Computed values

| compound | space group | case | functional | remark | result |
|---|---|---|---|---|---|
| C-type O3Y2 | - | Ge-on-Y substitution (Ge_Y), ground-state configuration in each charge state | DD-r2SCAN | not checked against measurements | V_rel (q = +1, EF = VBM) -10.6 Å³; relaxation volume at charge +1, Fermi level at the bottom of the conduction band -5.9 Å³; lower bound over defect orientations of the formation energy change per unit tensile biaxial strain in the (001) plane, charge +1, Fermi level at VBM 67 meV/%; max. slope of formation energy vs. (001) biaxial tensile strain across orientational variants of the defect, q = +1, EF = VBM 124 meV/%; dE_f/dε for uniaxial stress ∥ [110] (ε > 0 in tension, q = +1, EF = E_VBM, min. over orientations) -5 meV/%; formation energy change per unit tensile strain under [110] uniaxial stress, highest value over orientations, q = +1, EF at the valence band maximum 59 meV/% |
| A-type La2O3 | - | Al-on-La substitution (Al_La), M_tot = 1 μ_B at q = +1, M_tot = 0 μ_B at q = 0 | HISS | the host also self-traps holes; from an extrapolated curve; such barriers missed their lab check, and real ones can be far lower | classical hole trapping barrier from configuration-coordinate potential energy curves, defect charge 0 before capture 0.00 eV |
| an isolated pair of neutral He and Ba atoms | - | lowest electronic state found, relative to the separate atoms | scalar-relativistic r2SCAN | not checked against measurements | pair potential V(r) at r = 2.4 Å 0.455 eV; pair potential V(r) at r = 2.6 Å 0.334 eV; pair potential V(r) at r = 2.8 Å 0.265 eV; pair potential V(r) at r = 3 Å 0.218 eV; pair potential V(r) at r = 3.25 Å 0.168 eV; pair potential V(r) at r = 3.5 Å 0.124 eV |
| gas-phase dissociative electron attachment e⁻ + MeNO2 → CH2NO2⁻ + H | - | parent molecule: nitromethane | B2GP-PLYP-D3(BJ)//ωB97X-D3(BJ) | not checked against measurements | thermochemical threshold at 0 K 1.80 eV |
| monoclinic HfO2 | - | native O interstitial (O_i), charge +1, spin 1/2, about C1 symmetry, nucleus: Hf with 8 O at 2.04 to 2.77 Å, 2.77 Å from the atom with the most spin | r2SCAN on HSE06 geometries | the isotropic part lacks core polarization | isotropic component of the ¹⁷⁷Hf hyperfine tensor 5.36 MHz; ¹⁷⁷Hf dipolar HFC A_dip (A∥ = A_iso + 2A_dip) 1.90 MHz |
| elementary step CH3CCHCCH2* → CH3CCH* + CH2C* on RhAl(110) with mixed Al/Rh termination | - | - | RPBE//rev-vdW-DF2 | the barrier may be too low, as DFT didn't follow the whole path | Ea from the adsorbed reactant 1.16 eV |
| gaseous MnF4⁺ | - | cation of: manganese tetrafluoride | ωB97M-V//ωB97X-D3(BJ) | - | spin multiplicity of the lowest electronic state 3 |
| tetragonal HfO4Si | I41/amd | Ta-on-Hf substitution (Ta_Hf) | r2SCAN with HSE06 band edges | this method missed its lab check | highest stable charge q 1 e; lower limit of the stable charge states -1 e |
| beta-Ga2O3 | C2/m | Te-on-O substitution (Te_O), O site, CN = 3 (Ga), d_avg = 1.91 Å, M = 1 μB (q = +3), 0 μB (q = +2) | r²SCAN | one charge is never the lowest (negative U); this method missed its lab check | (3+/2+) triple donor level above the valence band 0.79 eV; (3+/2+) triple donor level below the conduction band 2.24 eV |
| the gas-phase dissociative electron attachment e⁻ + MnO(OH) → Mn(OH) + O⁻ | - | - | r2SCAN-D4//ωB97X-D3(BJ) | not checked against measurements | thermochemical threshold at 0 K 2.96 eV |
| AlF2 adsorbed on Al/Ir-terminated IrAl(110) | - | - | rev-vdW-DF2 | - | minimum bond length from adsorbed-species aluminum to surface iridium 2.53 Å; shortest aluminum-aluminum bond from adsorbate to surface 2.71 Å; minimum bond length from adsorbed-species fluorine to surface aluminum 1.92 Å; max. Al-F bond length (adsorbate) 1.81 Å |
| gas-phase Ru(CO)⁺ production via e⁻ + Ru(CO)(NH3) → Ru(CO)⁺ + NH3 + 2e⁻ | - | - | ωB97M-V//ωB97X-D3(BJ) | not checked against measurements | thermochemical threshold at 0 K 8.56 eV |
| conversion of aqueous [Ru(H2O)6]²⁺ to [Ru(C2H4NO2)(H2O)4]⁺ with uptake of one C2H4NO2⁻ and loss of 2 H2O | - | ligand, in any protonation state: glycinate | DLPNO-CCSD(T)/CBS//B3LYP-D4 plus ωB97M-V/SMD solvation with no outer waters | the same calculation in ωB97M-V/SMD missed its lab check; the method's mean absolute error on like measurements is 9.5 log units | lg K for complex formation at 25 °C 20.7 |
| AsGa | - | H in an interstitial position (H_i) | DD-RSH-CAM | this method missed its lab check | highest stable charge q 1 e; lower limit of the stable charge states -1 e |
| pristine Ru(0001) slab | - | band of the rock of CH3 bonded to C (mixed with the C-C stretch of CH3 bonded to C; the lower in wavenumber of 2 such; one mode per cell) at the reacting site after the step EtSH → SEt* + H* (EtSH dissociates at a bond to H), 1.0 nm² surface cell | r2SCAN+rVV10 | the product may have lower forms | participation of the named motion in the band 56 % |
| aqueous Cl⁻ | - | singlet | B3LYP-D4/C-PCM with 12 explicit outer waters | - | mean number of H-bonds donated by the solute to the outer waters 0.0; average number of H-bonds accepted from outer-shell waters 4 |